## a-SiO₂ functionalized with OH at 4.1 groups/nm², C atom (in CH3Al; bonded to 3 H and Al) of the adsorbed product of the step O-H* + O-AlMe2* → (O)2AlMe* + CH4 (earlier: AlMe3 monomer binds at O-H and loses Me as CH4), adsorbed at a surface density of 0.69 × 10¹⁴ per cm²
HSE06 ΔSCF on r2SCAN+rVV10 geometries results
remark: not checked against measurements; one small patch, and a learned potential made the glass; the surface is metastable, as it has a lower form; the product may have lower forms
C 1s binding energy shift relative to C bonded to 3 H and Al in gas-phase trimethylaluminum: 0.72 eV